Task: estimate the r²SCAN ΔSCF result for an In atom (with a share of the trapped electrons; neighbours O at 2.28 and 2.30 Å; nearest metal Zn at 3.41 Å; 3.56 Å from the defect) at interstitial H (charge -1; as a hydroxyl; nearest metals Ga at 2.3 Å, In at 2.6 Å, Zn at 3.0 Å, Ga at 3.1 Å and In at 3.1 Å) in amorphous InGaZnO4 of low density (4.75 g/cm³) (remark: not checked against measurements; a learned potential made the glass; metals trap two of the electrons, and in HSE06 such forms are almost never as stable as charge +1; without the cell's charged background, about 0.2 eV higher per unit of positive charge).
Answer: In 3d core-level shift (CLS) from the mean In binding energy in the pristine film -0.20 eV